Computed values

Zn2Ag10La (Fmmm) / r²SCAN / elastic constant (C11): 142 GPa / elastic constant (C12): 69.1 GPa / elastic constant (C13): 64.6 GPa / elastic constant (C22): 121 GPa / elastic constant (C23): 88.8 GPa / elastic constant (C33): 125 GPa
FeMnBaF7 (C2/c) / r²SCAN+U / elastic constant (C44): 23.9 GPa / elastic constant (C55): 26.6 GPa / elastic constant (C66): 24.1 GPa / elastic constant (C15): -6.0 GPa / elastic constant (C25): 0.0 GPa / elastic constant (C35): 3.6 GPa
Fe2Y2B2C (C2/m) / r²SCAN / elastic constant (C11): 290 GPa / elastic constant (C12): 69.3 GPa / elastic constant (C13): 60.8 GPa / elastic constant (C22): 280 GPa / elastic constant (C23): 76.4 GPa / elastic constant (C33): 226 GPa
Zn2Ca3Sr (P4mm) / r²SCAN / elastic constant (C11): 49.1 GPa / elastic constant (C12): 11.6 GPa / elastic constant (C13): 14.4 GPa / elastic constant (C33): 39.9 GPa / elastic constant (C44): 15.2 GPa / elastic constant (C66): 19.1 GPa
TiSc2Te4 (C2/m) / r²SCAN+rVV10 / elastic constant (C11): 99.5 GPa / elastic constant (C12): 33.3 GPa / elastic constant (C13): 15.7 GPa / elastic constant (C22): 88.9 GPa / elastic constant (C23): 26.3 GPa / elastic constant (C33): 101 GPa
BiYbCl6 (C2) / r²SCAN+rVV10 / elastic constant (C11): 26.9 GPa / elastic constant (C12): 14.7 GPa / elastic constant (C13): 4.7 GPa / elastic constant (C22): 27.7 GPa / elastic constant (C23): 4.2 GPa / elastic constant (C33): 16.2 GPa
InMg5Ba6 (Immm) / r²SCAN / elastic constant (C11): 38.6 GPa / elastic constant (C12): 13.6 GPa / elastic constant (C13): 1.5 GPa / elastic constant (C22): 26.2 GPa / elastic constant (C23): 13.6 GPa / elastic constant (C33): 38.2 GPa
molybdenum tetrafluoride oxide (P21/c) / r²SCAN+rVV10 / elastic constant (C44): 9.9 GPa / elastic constant (C55): 8.7 GPa / elastic constant (C66): 12.0 GPa / elastic constant (C15): 1.6 GPa / elastic constant (C25): -1.4 GPa / elastic constant (C35): -0.4 GPa
SnGa3Pt4Y2 (P-4m2) / r²SCAN / elastic constant (C11): 175 GPa / elastic constant (C12): 110 GPa / elastic constant (C13): 129 GPa / elastic constant (C33): 193 GPa / elastic constant (C44): 49.5 GPa / elastic constant (C66): 60.7 GPa
SnY6As2Te3 (C2/m) / r²SCAN+rVV10 / elastic constant (C44): 71.6 GPa / elastic constant (C55): 37.5 GPa / elastic constant (C66): 32.4 GPa / elastic constant (C15): 19.4 GPa / elastic constant (C25): -9.4 GPa / elastic constant (C35): -7.0 GPa
Bi2Ga2Au3 (C2/m) / r²SCAN / elastic constant (C44): 13.0 GPa / elastic constant (C55): 21.0 GPa / elastic constant (C66): 4.6 GPa / elastic constant (C15): -11.6 GPa / elastic constant (C25): -8.9 GPa / elastic constant (C35): -1.2 GPa
K3NS2O6·H2O (P-1) / r²SCAN / elastic constant (C24): -2.2 GPa / elastic constant (C25): -1.8 GPa / elastic constant (C26): 0.7 GPa / elastic constant (C34): 3.3 GPa / elastic constant (C35): -6.6 GPa / elastic constant (C36): 3.2 GPa
Co3Te2Se2 (C2/m) / r²SCAN / elastic constant (C44): 42.9 GPa / elastic constant (C55): 34.9 GPa / elastic constant (C66): 55.5 GPa / elastic constant (C15): -10.1 GPa / elastic constant (C25): -2.8 GPa / elastic constant (C35): -17.7 GPa
C11H12Cl2 (P-1) / r²SCAN+rVV10 / elastic constant (C24): -2.7 GPa / elastic constant (C25): -0.8 GPa / elastic constant (C26): 1.9 GPa / elastic constant (C34): -1.6 GPa / elastic constant (C35): -3.7 GPa / elastic constant (C36): 1.5 GPa
AuGe2SiP4 (Fmm2) / r²SCAN / elastic constant (C11): 120 GPa / elastic constant (C12): 56.0 GPa / elastic constant (C13): 45.3 GPa / elastic constant (C22): 160 GPa / elastic constant (C23): 78.2 GPa / elastic constant (C33): 99.3 GPa
In2CuSe3S (P1) / r²SCAN+rVV10 / elastic constant (C11): 49.3 GPa / elastic constant (C12): 36.8 GPa / elastic constant (C13): 32.7 GPa / elastic constant (C22): 50.5 GPa / elastic constant (C23): 33.5 GPa / elastic constant (C33): 50.8 GPa
Cr2CuO5 (C2/c) / r²SCAN+U / elastic constant (C46): -14.2 GPa
Ga8Pt2Rh (C2/m) / r²SCAN / elastic constant (C46): -13.6 GPa
Pd3Mg2Y3 (P63/mcm) / r²SCAN / elastic constant (C11): 103 GPa / elastic constant (C12): 44.9 GPa / elastic constant (C13): 44.6 GPa / elastic constant (C33): 108 GPa / elastic constant (C44): 17.5 GPa
CuCoSc2 (P4/mmm) / r²SCAN / elastic constant (C11): 169 GPa / elastic constant (C12): 53.7 GPa / elastic constant (C13): 62.2 GPa / elastic constant (C33): 153 GPa / elastic constant (C44): 53.5 GPa / elastic constant (C66): 45.7 GPa
MgSrBaSi2O7 (P21) / r²SCAN / elastic constant (C44): 55.3 GPa / elastic constant (C55): 46.0 GPa / elastic constant (C66): 42.1 GPa / elastic constant (C15): -2.4 GPa / elastic constant (C25): 1.6 GPa / elastic constant (C35): -2.9 GPa
Pt2ScSi3 (C2/m) / r²SCAN / elastic constant (C44): 65.8 GPa / elastic constant (C55): 68.7 GPa / elastic constant (C66): 67.7 GPa / elastic constant (C15): 17.6 GPa / elastic constant (C25): -15.9 GPa / elastic constant (C35): -0.9 GPa
Zn3Ag (P-6m2) / r²SCAN / elastic constant (C11): 135 GPa / elastic constant (C12): 79.0 GPa / elastic constant (C13): 72.1 GPa / elastic constant (C33): 173 GPa / elastic constant (C44): 47.1 GPa
AuGe2Te2 (C2/c) / r²SCAN+rVV10 / elastic constant (C44): 17.4 GPa / elastic constant (C55): 15.3 GPa / elastic constant (C66): 23.6 GPa / elastic constant (C15): 9.1 GPa / elastic constant (C25): 11.9 GPa / elastic constant (C35): 5.5 GPa
Pb2(BO3)F (P63/m) / r²SCAN / elastic constant (C11): 69.3 GPa / elastic constant (C12): 23.3 GPa / elastic constant (C13): 18.1 GPa / elastic constant (C33): 47.5 GPa / elastic constant (C44): 16.0 GPa
GeSe2 (Ibam) / r²SCAN+rVV10 (remark: elastically unstable) / elastic constant (C44): 3.1 GPa / elastic constant (C55): -0.9 GPa / elastic constant (C66): 12.4 GPa
Nb2Mn3ZnO9 (P3c1) / r²SCAN+U / elastic constant (C11): 250 GPa / elastic constant (C12): 133 GPa / elastic constant (C13): 94.3 GPa / elastic constant (C33): 231 GPa / elastic constant (C44): 42.3 GPa / elastic constant (C14): 10.1 GPa
Y4BiPSe2 (P2/m) / r²SCAN+rVV10 / elastic constant (C46): 22.7 GPa
Co5B16 (Pmma) / r²SCAN / elastic constant (C11): 579 GPa / elastic constant (C12): 139 GPa / elastic constant (C13): 130 GPa / elastic constant (C22): 495 GPa / elastic constant (C23): 187 GPa / elastic constant (C33): 487 GPa
C12H10N2O (Pc) / r²SCAN+rVV10 / elastic constant (C44): 14.8 GPa / elastic constant (C55): 6.3 GPa / elastic constant (C66): 8.8 GPa / elastic constant (C15): 3.8 GPa / elastic constant (C25): -2.2 GPa / elastic constant (C35): 0.0 GPa
YZrSe3 (C2) / r²SCAN+rVV10 / elastic constant (C11): 118 GPa / elastic constant (C12): 28.6 GPa / elastic constant (C13): 34.1 GPa / elastic constant (C22): 113 GPa / elastic constant (C23): 34.8 GPa / elastic constant (C33): 81.5 GPa
EuCrO5H (P21/c) / r²SCAN / elastic constant (C11): 102 GPa / elastic constant (C12): 20.2 GPa / elastic constant (C13): 43.1 GPa / elastic constant (C22): 72.2 GPa / elastic constant (C23): 44.0 GPa / elastic constant (C33): 115 GPa